Calculated properties

nitrogen-containing SiO₂ on the ±(0001) surfaces of 4H-SiC, Si atom (bonded to 1 H at 1.46 Å, 2 O at 1.62 to 1.65 Å and 1 N at 1.72 Å; bonded to the added H; 1.8 Å into the amorphous SiO2 from the interface at the Si face (0001) of 4H-SiC) at an O vacancy with added H (charge 0; spin moment 1 μB; 1.6 Å into the amorphous SiO2 from the interface at the Si face (0001) of 4H-SiC) in a stack by PBEsol ΔSCF on HSE06 geometries (remark: atoms' shifts narrowly missed their lab check; one small model of the interface; the mean of any spin-split line; a lower structure may be missing; the frozen core made Si's shifts 12% too large in test molecules; includes this model's interface dipole) -> core-level Si 2p binding-energy shift (relative to the mean line inside the 4H-SiC without the defect) 1.15 eV
SiO2 on Si(001) (model 2), Si atom (bonded to 1 O at 1.68 Å and 3 Si at 2.36 to 2.38 Å; 1.9 Å from the defect's centre; 2.6 Å into the Si from the interface) at a regular Si-Si bond with added Cl (charge 0; spin moment 1 μB; 1.0 Å into the Si from the interface) in a stack by PBEsol ΔSCF on HSE06 geometries (remark: atoms' shifts narrowly missed their lab check; one small model of the interface; the mean of any spin-split line; the named bond stays whole, and another breaks; the frozen core made Si's shifts 12% too large in test molecules) -> core-level Si 2p binding-energy shift (relative to the mean line inside the Si without the defect) 0.95 eV